Calculated properties

Task: estimate the r²SCAN+rVV10 result for polar orthorhombic (Pca21) Hf0.5Zr0.5O2 with Sc on 6.25% of the cation sites and Cl on 3.12% of the anion sites (stress-free, one quasi-random Hf15Zr15Sc2O62Cl2 cell).
Answer: mean qB(Sc) 2.08 e, mean qB(Hf) 2.73 e, mean qB(Zr) 2.68 e, mean qB(O) -1.35 e and mean qB(Cl) -0.70 e

Q: What does RPBE//r²SCAN+rVV10 give for the removal of one surface atom as NiO(g) on initially bare NiSi(010), in the setting Pnma, whose b is the shortest axis, after adsorbing 14.2 O per nm² (1.13 nm² cell) (remark: not checked against measurements; a rebuilt layer, which a real surface needn't reach; an upper bound; the starting surface has a lower form)?
A: The energy required for removal at the least strongly held site found, any ligands being taken from the surface is 6.54 eV.

Q: What does rev-vdW-DF2//r²SCAN+rVV10 give for WCl5 adsorbed on bare hexagonal La2O3(0001) (undissociated, 0.83 molecules/nm²) (remark: not checked against measurements)?
A: The adsorption energy, defined as E(adsorbate/surface) − E(surface) − E(free adsorbate) is -3.20 eV.

Q: What does r²SCAN+rVV10//rev-vdW-DF2 give for the reaction HfH(NH)Cl* → HfHCl* + NH* on Hf/N-terminated HfN(100) (remark: this method puts whole depositions too far uphill)?
A: The energy of reaction with all species adsorbed separately is 1.84 eV.